{"compound": "double perovskite Ba2MnMoO6", "system": "temperature: 300, mass of: Mo, mass: 127.6", "method": "Boltzmann equation in the hybrid HSE06, with Mo's mass set to 127.6", "remark": "without scattering by spins", "b-axis lattice thermal conductivity κ_lat at 300 K with mass substitution on one element (HSE06, phonon BTE) [W/m·K]": 3.30, "c-axis lattice thermal conductivity κl at T = 300 K from Boltzmann transport with the HSE06 hybrid functional and a modified mass for one element [W/m·K]": 3.30}
{"compound": "zirconium monogermanide (ZrGe)", "space_group": "No. 63", "system": "spin-orbit: if heavy", "method": "linear response in r2SCAN", "electron-phonon mass enhancement parameter λ at the r2SCAN level, after any spin-orbit coupling correction": 0.25}
{"compound": "InAlS2", "space_group": "No. 156", "method": "vdW-DF-cx", "mean atomic volume [Å^3/atom]": 26.0}
{"compound": "YCu2ScTe4", "space_group": "No. 10", "method": "r2SCAN+rVV10", "BTE-calculated LTC along the a axis at 300 K using r2SCAN [W/m·K]": 1.36, "κph(300 K) parallel to b from the Peierls–Boltzmann equation at the r²SCAN level [W/m·K]": 2.41, "lattice thermal conductivity along [001] at 300 K obtained by solving the BTE with r2SCAN force constants [W/m·K]": 1.64, "Λ at κ_cum/κL = 0.5 (r2SCAN phonon BTE, 300 K) [nm]": 32.4, "κL (avg., isotopically pure, 300 K, r2SCAN-BTE) [W/m·K]": 1.81, "Γ_4ph/Γ_total of heat-carrying phonons at 300 K (r2SCAN, BTE) [%]": 18.9}
{"compound": "(110)-oriented AgCuCdSiTe4 surface", "space_group": "No. 82", "method": "r2SCAN", "γ_surf [J/m^2]": 0.41}
{"compound": "(101)-oriented Mn3Al2B2 surface", "space_group": "No. 10", "method": "r2SCAN", "γ_surf [J/m^2]": 2.14}
{"compound": "Ni2PdSi", "space_group": "No. 123", "method": "r2SCAN", "modulus of rigidity [GPa]": 96, "elastic modulus [GPa]": 253}
{"compound": "TaV5C4", "space_group": "No. 12", "method": "r2SCAN", "r2SCAN plasma frequency [eV]": 2.70, "electrical resistivity of a square nanowire 8 nm wide at 300 K (r2SCAN) [μΩ-cm]": 68.1, "Ziman resistivity ρe-ph at T = 77 K (r²SCAN) [μΩ-cm]": 5.14, "electron momentum relaxation time at 300 K (Drude model) [fs]": 12.6, "temperature coefficient of the phonon-limited resistivity at 300 K in r2SCAN [% per K]": 0.428, "ρ_max/ρ_min over crystal directions in r2SCAN": 1.71}
{"compound": "ZnMnTi2O6", "space_group": "No. 146", "method": "HSE06", "calculated minimum direct band gap [eV]": 3.30}
{"compound": "Ta5V", "space_group": "Cmmm", "system": "(110) surface", "method": "PBEsol", "γ_surf [J/m^2]": 2.79}
{"compound": "SrMo2O4(PO4)2", "space_group": "No. 14", "method": "r2SCAN", "crystal density [g/cc]": 4.00, "formation energy with respect to competing phases [meV atom⁻¹]": 6, "E_coh [eV per atom]": 5.61}
{"compound": "BiSbSeBr", "space_group": "No. 166", "method": "HSE06+D3", "relative contribution of four-phonon processes to the scattering of heat-carrying modes at 300 K, from the Boltzmann transport equation with HSE06 [%]": 13.2, "MFP below which phonons contribute 50% of κ_lat at 300 K (HSE06, BTE) [nm]": 15.7}
{"compound": "Ti3Si4", "space_group": "No. 63", "method": "r2SCAN", "bulk modulus B0 [GPa]": 142}
{"compound": "Ga4GeSb2Te", "space_group": "No. 121", "method": "r2SCAN+rVV10", "crystal density [g/cc]": 5.49, "formation energy with respect to competing phases [meV atom⁻¹]": 5, "E_coh [eV per atom]": 3.25}
{"compound": "GaSb2Te4", "space_group": "No. 166", "method": "r2SCAN+rVV10, with independent particles", "k (film, λ = 193 nm)": 1.50, "Re(ñ) of the film at 193 nm": 1.25}
{"compound": "ThCo2Ni3", "space_group": "No. 65", "method": "Meep, on r2SCAN", "ER of the wire-grid polarizer (WGP) at 248 nm [dB]": 27.7, "wire-grid transmittance T at λ = 248 nm [%]": 48}
{"compound": "La4Os6O19", "space_group": "No. 197", "method": "r2SCAN", "C*": 13, "lightness index L*": 49, "a*": 2, "b* value": -13, "integrated solar absorptance A_sol of an optically flat surface [%]": 76, "visible light transmittance of a film 10 nm thick [%]": 83}
{"compound": "(210)-oriented TiV2O4 surface", "space_group": "No. 227", "method": "r2SCAN+U", "γ_surf [J/m^2]": 1.72}
{"compound": "tricalcium aluminate (Ca3Al2O6)", "space_group": "No. 146", "method": "PBE0", "net spin moment [μB per atom]": 0.00}
{"compound": "ZrTiN", "space_group": "No. 59", "method": "r2SCAN, Reuss's bound at 300 K", "r2SCAN-calculated K_Reuss at 300 K [GPa]": 148.3}
{"compound": "(010)-oriented CuVF6 surface", "space_group": "No. 2", "method": "r2SCAN", "γ_surf [J/m^2]": 0.16}
{"compound": "RbTaS5", "space_group": "No. 14", "method": "r2SCANh", "static dielectric constant κ": 8.4}
{"compound": "CaZn2", "space_group": "No. 74", "method": "revTPSS", "crystal density [g/cc]": 4.69, "total DOS at the Fermi energy [per eV per atom]": 0.48}
{"compound": "NaSc2S3", "space_group": "P-3m1", "method": "r2SCAN", "ΔHf [eV per atom]": -2.05}